Calculated properties

When aluminum adatom on a free-standing trigonal-prismatic (2H) MoTe2 monolayer is calculated with r2SCAN+rVV10 with spin–orbit coupling (remark: such values missed their lab check), the transition level ε(0/+) measured from the VBM is 0.69 eV, the transition level ε(0/+) measured down from the CBM is 0.35 eV, the ε(+1/0) vs. vacuum is -4.25 eV, the transition level ε(-/0) measured from the VBM is 1.23 eV, the transition level ε(-/0) measured down from the CBM is -0.19 eV and the ε(0/-1) vs. vacuum is -3.72 eV. When the W_B defect in h-boron nitride is calculated with DD-RSH-CAM, the lowest charge state that is stable is -2 e. When NH on C-precovered Rh(111) (4.0 C/nm²) (1.01 nm² cell) is calculated with optB88-vdW//rev-vdW-DF2 (remark: the same calculation in rev-vdW-DF2 missed its lab check on clean surfaces; the layer rearranges into a higher form than its reference, and a lower one may exist), the E_form using NH3 gas and H2 gas as references is 0.08 eV and the change in adsorbate binding energy from the clean surface (positive = weakened, negative = strengthened) is 0.32 eV. We ran HSE06 hybrid DFT on Sn on Zn's site in wurtzite ZnO (P63mc) (charge +1, spin 1/2, about C3v symmetry, nucleus: O with 1 Sn at 2.02 Å and 3 Zn at 2.04 Å, 2.02 Å from the atom with the most spin, mean of 4 alike) (remark: probably depends on the cell's size) and found that its p-projected spin magnetization within the atom's PAW sphere is 0.040 electrons. We ran transition-state theory on HSE06-D3(BJ)//r2SCAN+rVV10 on the reaction O-H* + HfCp2Me2 → O-Hf(C5H5)Me2* + CpH (HfCp2Me2 = bis(cyclopentadienyl)dimethylhafnium) at a full inhibitor layer of (dimethylamino)trimethylsilane (bound by SiMe3(NMe2) + H* → SiC3H9* + C2H7N; 2.5 per nm²) on amorphous HfO2 with 6.7 OH/nm² (1.19 nm² cell, gas at 10 Pa) (remark: not checked against measurements; from a constrained structure, not a true saddle; one patch of a glass that a learned potential made; with estimated vibrations) and found that its log10 of the rate constant from the adsorbed state in s⁻¹ at 250 °C is -12.4. We ran r2SCAN meta-GGA on a Ga atom (bonded to 4 O; to 5 O without the defect; 3.85 Å from the defect) at an O vacancy (charge 0; the missing O was bonded to 3 Ga; nearest metals Ga at 1.5 Å, Ga at 1.6 Å, Ga at 2.5 Å, Ga at 3.3 Å and Ga at 3.3 Å) in a-Ga2O3 (remark: not checked against measurements; a learned potential made the glass; with the core hole its sign may differ) and found that its Ga 1s BE shift (initial state only) vs. mean Ga BE of the defect-free film is 0.29 eV and its initial-state Ga 1s core-level binding energy shift relative to the same atom in the defect-free structure is 0.17 eV. When the gas-phase dissociative electron attachment e⁻ + MgBr2 → MgBr⁻ + Br is calculated with B2GP-PLYP-D3(BJ)//ωB97X-D3(BJ) (remark: not checked against measurements), the Eth (thermochemical, 0 K) is 2.48 eV. We ran HSE06 + transition-state theory with a kT/h prefactor on a regular O atom near the interface of amorphous Al2O3 on ZnO(11-20) (0.8 Å into the amorphous Al2O3 from interface 2, total charge +1, reaction: O-H → H on another O, sought towards the channel's middle) (remark: one path at one site in one model; the products have a lower arrangement; not checked against measurements) and found that its log10 of the ZPE-corrected reverse rate constant in s⁻¹ at 125 °C is 2.6 and its log10 of the ZPE-corrected reverse rate constant in s⁻¹ at 400 °C is 7.0. When Rh on Si's site in diamond cubic Si (Fd-3m) (charge 0, spin 1/2, about C3v symmetry, nucleus: Si with 4 Si at 2.35 to 2.36 Å, 7.79 Å from the atom with the most spin, mean of 3 alike) is calculated with HSE06 hybrid DFT (remark: sensitive to the k-mesh), the net spin within the atom's Voronoi cell is 0.015 electrons, the spin-up minus spin-down s occupation in the atom's PAW sphere is 0.001 electrons and the p-projected spin magnetization within the atom's PAW sphere is 0.005 electrons. When V_O near the interface of SiO2 on Si0.75Ge0.25(001), Si0.75Ge0.25 lattice-matched in plane to Si (0.9 Å into the Si0.75Ge0.25 from interface 1, total charge 0, reaction: Si-Si + H2O → Si-OH + H-Si) is calculated with HISS (remark: one path at one site in one model; not checked against measurements), the initial-state energy relative to the isolated neutral site and gas-phase H2O is -0.09 eV, the ETS relative to neutral site + H2O(g) is 0.94 eV and the final-state energy relative to the isolated neutral site and gas-phase H2O is -0.86 eV. We ran BEEF-vdW on rev-vdW-DF2 geometries on an ordered monolayer of the carboxylic acid C11H5F17O2 (R-COOH → RCOO* + H*, R = 1H,1H,2H,2H-perfluorodecyl, H* on a surface anion) on pristine anatase TiO2(101) (3.45 molecules per nm², 2 per cell) (remark: this kind of calculation missed its lab check; such changes were mostly too negative) and found that its coating-induced vacuum level shift without band bending is 0.65 eV. We ran ωB97M-V/SMD//B3LYP-D4 on the aqueous oxidation of the Si-Si bond of SiF-Si under the dimer of a nine-atom cage cut from Si(100) and capped with H (a cluster model of silicon) by peracetic acid (3 further explicit waters, etchant at 1 mol/L, multistep oxidation) (remark: this method missed its lab check; the change with temperature is unreliable) and found that its activation free energy at 80 °C (largest rise from the reactants or any earlier minimum) is 84.7 kJ mol⁻¹ and its log10 of the Eyring rate constant per bond (s⁻¹) at 80 °C and 1 M etchant is 0.3. We ran ωB97M-V/SMD//B3LYP-D4 on HF attack on Si(OH)F2-H with Si–H cleavage in water (3 further explicit waters, etchant at 1 mol/L, associative path) (remark: this method missed its lab check) and found that its free energy of the pre-reaction complex with respect to the isolated reactants at 25 °C is 21.2 kJ mol⁻¹, its G_rel of the Si–F bond-forming, H-transfer transition state TS1 (25 °C, zero at separated reactants) is 29.5 kJ mol⁻¹, its ΔG(INT) vs. separated reactants (adduct, 25 °C) is 13.6 kJ mol⁻¹, its G(TS2) − G(separated reactants) for Si–H cleavage with 2 H transfers at 25 °C is 63.7 kJ mol⁻¹ and its Gibbs free energy change from the separated reactants to the product complex at 25 °C is -66.4 kJ mol⁻¹. When the Ge_Si defect in 3C-carborundum (No. 216) (with the pure elements as reservoirs) is calculated with rev-vdW-DF2 with HSE06 band edges (remark: not checked against measurements), the formation energy for EF in the middle of the band gap is 1.45 eV and the thermodynamically stable charge state at EF = E_VBM + Eg/2 is 0.00 e. We ran HSE06 hybrid DFT on Ti on Hf's site near the interface of amorphous HfO2 on amorphous SiO2 (0.4 Å into the amorphous HfO2 from interface 2, at a site bonded to 7 O, Fermi level at the VBM of amorphous HfO2, against hcp Ti and hcp Hf) (remark: one site in one model; not converged with the cell's size; a hybrid's energy for a metal is a doubtful reference; not checked against measurements) and found that its E_f (q = -1) is 4.75 eV. We ran optB88-vdW//rev-vdW-DF2 on atomic O adsorbed on Mo(110) precovered with 4.5 N(CH3)2 per nm² (1.12 nm² cell) (remark: the same calculation in rev-vdW-DF2 missed its lab check on clean surfaces) and found that its E_form using H2O gas and H2 gas as references is -1.79 eV and its change in adsorbate binding energy from the clean surface (positive = weakened, negative = strengthened) is 0.12 eV. We ran r2SCAN meta-GGA on Cl on the Si sublattice at the Σ5 (310)[001] symmetric tilt GB of CoSi2 with the fluorite structure (most stable site, one solute atom per 0.89 nm²) and found that its d_min(Cl-Co) at the Cl solute is 2.17 Å, its d_min(Cl-Si) at the Cl solute is 2.37 Å, its Q_Bader(Cl solute) is -0.78 e and its Cl solute Voronoi volume is 17.1 Å^3. When a single gas-phase pair of neutral Ca and Tl atoms (lowest electronic state found, the interaction energy over the bare nuclei's repulsion) is calculated with scalar-relativistic r2SCAN (remark: not checked against measurements; lacks spin-orbit coupling, which matters here), the screening function Φ(R = 1 Å) is 0.00780, the screening function Φ(R = 1.1 Å) is 0.00573, the screening function Φ(R = 1.2 Å) is 0.00425, the screening function Φ(R = 1.3 Å) is 0.00317, the screening function Φ(R = 1.4 Å) is 0.00237 and the screening function Φ(R = 1.5 Å) is 0.00177. When interstitial F at the coincidence interface of Al-terminated θ-CuAl2(001) with TiN(001) (one solute atom per 0.72 nm², matched at 1:4 surface cells, rotated by 0°, TiN strained by 0.3% and 0.3%) is calculated with r2SCAN meta-GGA (remark: not checked against measurements; an idealized interface, with no sites tried inside the TiN), the ΔE_seg for the preferred segregation site, vs an interstitial site in bulk CuAl2 (<0 = bound) is -0.88 eV. When the O-site F dopant in amorphous InGaZnO (In/Ga/Zn = 2/2/1) (charge +1, as a fluoride ion, with F bonded to In at 2.13 Å, In at 2.21 Å, In at 2.42 Å) is calculated with r2SCAN meta-GGA (remark: a learned potential made the glass), the highest harmonic wavenumber of the defect with the host atoms frozen is 378 cm-1 and the net charge on that F (Bader partitioning) is -0.78 e. We ran LAK on r2SCAN geometries on a Zn atom (bonded to 4 O; 3.60 Å from the defect) at an O vacancy (charge 0; the missing O was bonded to 1 In and 2 Zn; nearest metals In at 1.2 Å, Zn at 2.3 Å, Zn at 2.4 Å, In at 3.0 Å and Zn at 3.1 Å) in amorphous In-Ga-Zn-O (In:Ga:Zn = 2:1:3) (remark: such values missed their lab check; a learned potential made the glass; includes a lasting rearrangement of the glass) and found that its ⁶⁷Zn quadrupolar coupling constant C_Q is 20.9 MHz. We ran rev-vdW-DF2//r2SCAN+rVV10 on the reaction O-H* + Hf(NMe2)4 → O-Hf(NMe2)3* + HNMe2 (Hf(NMe2)4 = tetrakis(dimethylamido)hafnium) at a full inhibitor layer of butanethiol (bound by BuSH + OH* → C4H9S* + H2O; 5.7 per nm²), less one molecule per cell, on (0001) surface of wurtzite CoO bearing 5.7 bridging OH groups per square nanometre, representing cobalt native oxide (1.40 nm² cell) (remark: not checked against measurements; from a constrained structure, not a true saddle; this method nearly closes the oxide's gap) and found that its apparent activation energy relative to the separated reactants is 3.36 eV and its transition-state energy relative to the adsorbed state is 3.83 eV. We ran r2SCAN with semicore states on an In atom (bonded to 5 O at 2.07 to 2.30 Å) in amorphous In-Ga-Zn oxide (In:Ga:Zn = 2:1:1) (defect-free, quenched sample 3) (remark: such values missed their lab check, which had only other elements; a learned potential made the glass) and found that its C_Q (e²qQ/h) of ¹¹⁵In is -206 MHz. When gaseous NF3 (name: nitrogen trifluoride) is calculated with binary-encounter-Bethe (BEB) theory on Hartree-Fock orbitals with an ωB97M-V threshold (remark: not checked against measurements), the maximum of the total ionization cross section σ_ion(E) for electron collisions is 4.43 Å² and the electron ionization (EI) cross-section peak energy is 127 eV. We ran transition-state theory on HSE06-D3(BJ)//r2SCAN+rVV10 (no better than guessing on published processes) on the initial uptake of HfCl4 after the inhibitor ethanol (100 Pa; a layer with a one-molecule gap in each cell wherever it stays) on (100) face of Cu2O with 5.6 bridging OH groups per square nanometer, as a model of natively oxidized copper, against amorphous SiO2 with 4.1 OH groups per square nanometer (precursor at 10 Pa) (remark: r2SCAN+rVV10 missed its lab check on sticking probabilities; first steps on ideal surfaces, not a film's selectivity; one patch of a glass that a learned potential made; the limits are for a further step that takes 1 s or no time; the slab has a lower form; this approach missed its lab check on selectivity; uptake on oxidised Cu may be too low) and found that its lower bound on log₁₀(r_Cu,ox/r_SiO2) for oxidized Cu at 150 °C is -1.7, its lower bound on log₁₀(r_Cu,ox/r_SiO2) for oxidized Cu at 250 °C is -2.2, its lower bound on log₁₀(r_Cu,ox/r_SiO2) for oxidized Cu at 350 °C is -2.5, its log10(rox-Cu/r_SiO2) upper bound (150 °C) is 0.0, its log10(rox-Cu/r_SiO2) upper bound (250 °C) is 0.0 and its log10(rox-Cu/r_SiO2) upper bound (350 °C) is 0.0. We ran rev-vdW-DF2 on Al/Ru-terminated RuAl(110) with one Al atom 2.1 Å below the surface replaced by Ga (remark: this method missed its lab check on pure metals) and found that its E_subst for Ga replacing Al, with μ(Ga) = E(GaH3, gas) − (3/2)E(H2, gas) and μ(Al) = E(solid Al) per atom is -0.78 eV and its segregation energy relative to the equivalent site 4.2 Å below the surface (negative if this site is favored) is 0.01 eV. We ran ωB97X-D3(BJ) on the gas-phase reaction CH3CH2OH + SiH(NH2)3 → H2 + Si(NH2)3(OCH2CH3) (second reactant: a molecular model of a hydride on nitride; surface modeled: silicon nitride) and found that its entropy of reaction at 298 K and 1 bar is -44.1 J/(mol K) and its ΔZPE of reaction is -18.3 kJ mol⁻¹. When the intermediate in the aqueous cleavage of the Ta-N bond of TaO(OH)2-NHTaO(OH)2 (a cluster model of the oxidised surface of a nitride of Ta) by F⁻ (3 further explicit waters, etchant at 1 mol/L, a path on which the metal first binds the new group; at this point: with the bond whole and a new group other than water on the metal) is calculated with B3LYP-D4/C-PCM, the tantalum–nitrogen separation along the bond to the leaving group is 2.258 Å, the Ta–F bond distance (new bond) is 1.991 Å and the entering group–reaction centre–leaving group bond angle is 84 deg. We ran ωB97M(2)//PBE0-D3(BJ) on the gas-phase reaction TaO(OEt)3 → TaO(OEt)2 + OEt (remark: not checked against measurements) and found that its bond dissociation energy at 298 K (as an enthalpy) is 478.7 kJ mol⁻¹. We ran LAK on r2SCAN geometries on an O atom (bonded to 3 In; 2.77 Å from the defect) at an O vacancy holding two H (charge +2; as one H on metal and a hydroxyl; the missing O was bonded to 3 In and 1 Zn; nearest metals In at 2.0 Å, In at 2.5 Å, In at 2.6 Å, Zn at 2.6 Å and In at 3.6 Å) in amorphous In-Ga-Zn-O (In:Ga:Zn = 5:1:3) (remark: such values missed their lab check; a learned potential made the glass) and found that its ¹⁷O QCC (C_Q) is 5.72 MHz. We ran transition-state theory on HSE06-D3(BJ)//r2SCAN+rVV10 on the reaction N (adatom) + Si (top layer) → N (top layer) + Si (adatom) (an adatom's exchange into the top layer) on clean Si(001)-2×1, strained by +1.5% in its plane (2.44 nm² cell) (remark: not checked against measurements; its electronic state is in doubt) and found that its log10 of the rate constant in s⁻¹ at 400 °C is 4.1, its log10 of the rate constant in s⁻¹ at 600 °C is 6.1, its log10 of the rate constant in s⁻¹ at 800 °C is 7.4 and its log10 of the rate constant in s⁻¹ at 1000 °C is 8.3. When one CO2 molecule in densified glassy SiO2 (at one cell's bottleneck, in a ring of 9 Si and 9 O atoms, centred 1.87 Å from the nearest atom of the undisturbed glass, closest contact O to O 2.25 Å) is calculated with r2SCAN on r2SCAN+rVV10 geometries (remark: not checked against measurements; the glass is a bond-switching model), the bottleneck energy of the easiest permeation path through the glass, relative to the permeant in vacuum is 2.90 eV and the Ea for diffusion (highest transition state on the easiest route through the glass vs. the most stable site) is 2.27 eV.